DFT results

IrSi2 [C2/m], on the lattice of IrGe2
functional: LDA
near-Fermi-level density of states (DOS, window half-width ≈ 0.2 eV): 0.345 states/eV per atom

rhombohedral LiNi5 [R32]
functional: LDA
near-Fermi-level density of states (DOS, window half-width ≈ 0.2 eV): 1.600 states/eV per atom
spin polarization ratio near the Fermi energy: -75.04 %
largest atomic spin magnetic moment: 0.617 Bohr magnetons

NiAs-type IrSn, +0.75% isotropic strain within the (11-20) plane
functional: LDA (VWN)
near-Fermi-level density of states (DOS, window half-width ≈ 0.2 eV): 0.397 states/eV per atom
average Fermi velocity: 7.660 10⁵ m/s

tetragonal Ni2MnGa [I4/mmm]
functional: PBEsol+SOC
remark: doubtful: the average over energy may be far from the value at the Fermi level itself, and can even change the other way
near-Fermi-level density of states (DOS, window half-width ≈ 0.2 eV): 0.475 states/eV per atom

trigonal TiCo2IrSi5 [P3m1], -0.5% isotropic strain within the (0001) plane
functional: HSE06
near-Fermi-level density of states (DOS, window half-width ≈ 0.2 eV): 0.341 states/eV per atom

tetragonal Mg2Zr2Mn [I4/mmm]
functional: PBEsol
near-Fermi-level density of states (DOS, window half-width ≈ 0.2 eV): 0.753 states/eV per atom

cubic Sc2RuIr [Fm-3m]
functional: r2SCAN+rVV10
near-Fermi-level density of states (DOS, window half-width ≈ 0.2 eV): 0.419 states/eV per atom
average Fermi velocity: 8.050 10⁵ m/s

tetragonal Mn8Sn [I4/mmm], +2% [001] uniaxial strain, lateral dimensions fixed
functional: HSE06
near-Fermi-level density of states (DOS, window half-width ≈ 0.2 eV): 0.487 states/eV per atom
total energy per atom referenced to zero strain: 5.159 meV/atom
uniaxial normal stress (compression negative): 7.032 GPa

CdTaNi2 [P4/mmm]
functional: r²SCAN
near-Fermi-level density of states (DOS, window half-width ≈ 0.2 eV): 0.434 states/eV per atom
average Fermi velocity: 4.618 10⁵ m/s

orthorhombic Sc2Ga3 [Immm], +0.5% isotropic strain within the (100) plane
functional: PBEsol
near-Fermi-level density of states (DOS, window half-width ≈ 0.2 eV): 0.739 states/eV per atom

orthorhombic Co5Ni3Fe2 [Amm2]
functional: r²SCAN
near-Fermi-level density of states (DOS, window half-width ≈ 0.2 eV): 0.845 states/eV per atom
spin polarization ratio near the Fermi energy: -66.07 %
largest atomic spin magnetic moment: 2.800 Bohr magnetons

orthorhombic ordered Sn2.5Si1.5Pb [Imm2]
functional: PBEsol
near-Fermi-level density of states (DOS, window half-width ≈ 0.2 eV): 0.170 states/eV per atom

monoclinic ZrPd2NiSi4 [Pm], biaxially strained by +2.25% in the (100) plane, cell otherwise fixed
functional: PBEsol
near-Fermi-level density of states (DOS, window half-width ≈ 0.2 eV): 0.395 states/eV per atom
total energy per atom referenced to zero strain: 14.13 meV/atom
⟨σ∥⟩ (tension positive): 6.620 GPa

tetragonal Mo8Cr [I4/mmm], +2% isotropic strain within the (001) plane
functional: MGGAC
near-Fermi-level density of states (DOS, window half-width ≈ 0.2 eV): 0.585 states/eV per atom

Co2AuCu2In [P3m1], at 4 GPa
functional: PBEsol
near-Fermi-level density of states (DOS, window half-width ≈ 0.2 eV): 1.019 states/eV per atom
spin polarization ratio near the Fermi energy: -60.38 %
largest atomic spin magnetic moment: 1.117 Bohr magnetons

orthorhombic CoAg3Ti3Al [C222]
functional: OFR2
remark: doubtful
near-Fermi-level density of states (DOS, window half-width ≈ 0.2 eV): 0.731 states/eV per atom
spin polarization ratio near the Fermi energy: 17.86 %
largest atomic spin magnetic moment: 0.860 Bohr magnetons

orthorhombic ordered ScSn0.75Ge0.25 [Pmm2], -3% uniaxial strain parallel to [001]
functional: rev-vdW-DF2
near-Fermi-level density of states (DOS, window half-width ≈ 0.2 eV): 0.613 states/eV per atom

body-centered cubic Y, P = 2 GPa
functional: HSE06
near-Fermi-level density of states (DOS, window half-width ≈ 0.2 eV): 1.899 states/eV per atom
average Fermi velocity: 3.310 10⁵ m/s
isotropic shear modulus μ (Hill approximation): 7.81 GPa
Hill-averaged Young's modulus: 22.13 GPa
C11: 47.13 GPa
C12: 42.55 GPa
measured: Y (P63/mmc) at ambient pressure: Young's modulus = 65 GPa; Y (α, P63/mmc) at ambient pressure: shear modulus = 25.5 GPa

elpasolite Cs2NaSmCl6, P = 4 GPa
functional: PBEsol
near-Fermi-level density of states (DOS, window half-width ≈ 0.2 eV): 1.083 states/eV per atom
spin polarization ratio near the Fermi energy: 100 %
largest atomic spin magnetic moment: 5.027 Bohr magnetons

orthorhombic Pb2Cd3SeTe4 [Immm]
functional: HSE06
near-Fermi-level density of states (DOS, window half-width ≈ 0.2 eV): 0.116 states/eV per atom

hexagonal Sr2In [P-62m]
functional: LDA (VWN)
remark: doubtful
near-Fermi-level density of states (DOS, window half-width ≈ 0.2 eV): 0.985 states/eV per atom

hexagonal Co4PtNi [P-6m2]
functional: HSEsol
near-Fermi-level density of states (DOS, window half-width ≈ 0.2 eV): 0.291 states/eV per atom
spin polarization ratio near the Fermi energy: -15.29 %
largest atomic spin magnetic moment: 2.221 Bohr magnetons

orthorhombic Cr3Au5 [Cmmm]
functional: PBEsol
remark: not the ground state
near-Fermi-level density of states (DOS, window half-width ≈ 0.2 eV): 0.791 states/eV per atom
spin polarization ratio near the Fermi energy: 44.89 %
largest atomic spin magnetic moment: 3.577 Bohr magnetons

tetragonal BaPd2Sb2 [I4/mmm], +3.6% uniaxial strain parallel to [100]
functional: HSE06
near-Fermi-level density of states (DOS, window half-width ≈ 0.2 eV): 0.359 states/eV per atom

Ta2Ir2Zn [P4/mbm]
functional: PBEsol
near-Fermi-level density of states (DOS, window half-width ≈ 0.2 eV): 0.505 states/eV per atom

ZrVS3Se [Pm], +1.5% uniaxial strain along [010]
functional: r2SCAN+rVV10
near-Fermi-level density of states (DOS, window half-width ≈ 0.2 eV): 0.316 states/eV per atom
spin polarization ratio near the Fermi energy: 81.62 %
largest atomic spin magnetic moment: 1.316 Bohr magnetons

tetragonal V3Mo5 [P4/mmm]
functional: PBEsol
near-Fermi-level density of states (DOS, window half-width ≈ 0.2 eV): 0.580 states/eV per atom

monoclinic PtPdSi2 [P2_1/m], -3% isotropic strain within the (100) plane
functional: optB88-vdW
near-Fermi-level density of states (DOS, window half-width ≈ 0.2 eV): 0.253 states/eV per atom
total energy per atom referenced to zero strain: 21.48 meV/atom
⟨σ∥⟩ (tension positive): -7.385 GPa

γ-TiAl, under +3% shear between [110] and [001]
functional: LAK
near-Fermi-level density of states (DOS, window half-width ≈ 0.2 eV): 0.765 states/eV per atom
average Fermi velocity: 4.203 10⁵ m/s
total energy per atom referenced to zero strain: 5.971 meV/atom
shearing stress (τ): 3.912 GPa

monoclinic Ru3Ir2Si5 [C2/m]
functional: MS0
near-Fermi-level density of states (DOS, window half-width ≈ 0.2 eV): 0.180 states/eV per atom

SrYMg4Pt2 [Amm2], -2% uniaxial strain along [100]
functional: r²SCAN
near-Fermi-level density of states (DOS, window half-width ≈ 0.2 eV): 0.577 states/eV per atom
total energy per atom referenced to zero strain: 1.825 meV/atom
uniaxial normal stress (compression negative): -1.270 GPa

Ru3Ni [Pmm2], +1.5% biaxial strain in the (001) plane
functional: vdW-DF-cx
near-Fermi-level density of states (DOS, window half-width ≈ 0.2 eV): 1.029 states/eV per atom
average Fermi velocity: 3.546 10⁵ m/s